crystal; symmetry; theory; result
Ba2RhPt3Sb4; P-4m2; r2SCAN; "absorption of a small sphere in water (400 to 700 nm) 23 μm²/μm³; absorption of a small sphere in water (700 to 1350 nm) 7.3 μm²/μm³"
Sc3CSe2; Immm; r2SCAN; "interband ε2 (3 eV) 8.9; interband ε2 (5 eV) 7.2"
Ir2NiMgB; P4/mmm, #123; r2SCAN; "permittivity at 633 nm (ε1) 0.19; permittivity at 633 nm (ε2) 17"
BiTl3Br6; P2_1/c, #14; r²SCAN+rVV10; "electrons per atom (filled shells, Br 4p) 5.4; band centre from the valence band top (filled shells, Br 4p) -2.02 eV"
Ge4SeS3; P-1, #2; GW (G0W0 from r²SCAN); calculated band gap 1.81 eV
AlGa3Ni4; R3, #146; r2SCAN; "electrons per atom (filled shells, Ni 3d) 8.9; band centre from the Fermi level (filled shells, Ni 3d) -1.97 eV; electrons per atom (filled shells, Ga 4s) 1.1; band centre from the Fermi level (filled shells, Ga 4s) -7.08 eV; electrons per atom (filled shells, Ga 4p) 2.4; band centre from the Fermi level (filled shells, Ga 4p) -4.18 eV"
Bi2Ti5As2; Cmce, #64; r2SCAN; "states at the Fermi level per eV per atom of its element (Ti 3d) 0.95; states at the Fermi level per eV per atom of its element (Bi 6s) 0.009; states at the Fermi level per eV per atom of its element (Bi 6p) 0.20; states at the Fermi level per eV per atom of its element (As 4s) 0.010; states at the Fermi level per eV per atom of its element (As 4p) 0.069"
LiAg2InCl6; R3; r²SCAN shifted to the HSE06 gap; "onset of direct absorption at 1 per μm 4.07 eV; calculated onset above band gap 0.48 eV; onset of direct absorption at 10 per μm 4.69 eV; direct absorption at 589 nm 0.00 per μm; efficiency of an ideal solar cell 0.5 μm thick by direct absorption 0.1 %"
RuPrSi2; P2_1/m, #11; r2SCAN; "reflectance (450 nm) 41 %; reflectance (550 nm) 44 %; reflectance (633 nm) 42 %; reflectance (650 nm) 42 %"
FrBiO2; C2/c; r²SCAN+rVV10; mean electron mass 0.87 m_e
Al5CoLa; P4/mmm, #123; r2SCAN; "mean Bader basin volume (La) 21.5 Å³; mean Bader basin volume (Co) 29.4 Å³; mean Bader basin volume (Al) 15.7 Å³"
Hf4Ca3SrO12; Pm, #6; r2SCAN; "electrons per atom (filled shells, Hf 5d) 1.8; band centre from the valence band top (filled shells, Hf 5d) -2.67 eV; electrons per atom (filled shells, O 2p) 5.1; band centre from the valence band top (filled shells, O 2p) -1.61 eV"
AuSr8P5; I-4, #82; r²SCAN+rVV10; "bulk over shear modulus 1.61; longitudinal sound speed 4.18 km/s; transverse sound speed 2.43 km/s; mean sound speed 2.70 km/s; Debye temperature 264 K; minimum lattice thermal conductivity 0.54 W/(m K)"
Hf4C2SeS; P-6m2, #187; r2SCAN; "plasma frequency 3.20 eV; rms Fermi velocity 6.54 ×10⁵ m/s; resistivity times mean free path 33.5 ×10⁻¹⁶ Ω m²; lowest plasma frequency 2.52 eV; highest plasma frequency 3.49 eV; resistivity times mean free path along best axis 28.1 ×10⁻¹⁶ Ω m²"
C15H18Cl2S2; C2/c; r2SCAN; r2SCAN gap without the coupling 3.61 eV
VRbH2Cl8; P-1, #2; r²SCAN+rVV10; "energy above hull 18 meV/atom; cohesive energy 2.99 eV/atom; density 2.57 g/cm³"